Calculated properties

PET-MAD run on (100)-oriented LuNi3Ru3P4 surface in Pm finished: transition-state energy ETS for dissociative adsorption of CO (ML force field for both relaxation and energies) = 1.42 eV, machine learning force field (MLFF) energy of nondissociative CO adsorption at MLFF-relaxed geometries = -1.92 eV, MLIP energy of adjacent coadsorbed CO fragments (MLIP-relaxed structures) = 0.56 eV